| formula | system | theory | remark | potential energy relative to the slab at rest and the projectile at infinity [eV] |
|---|---|---|---|---|
| Si(100)-(2×1) surface with all dimers doubly occupied by Br (one per dimer atom) | one impact of a neutral 50 eV Ar atom, incident at 30° from the normal, on a line that passes 1.73 Å from Br 2.1 Å above the top and 1.54 Å from Si 1.2 Å below the top, slab at 0 K, at the moment of the greatest force on the projectile | HSE06 on r2SCAN geometries | not checked against measurements; one trajectory, not a mean | 23.41 |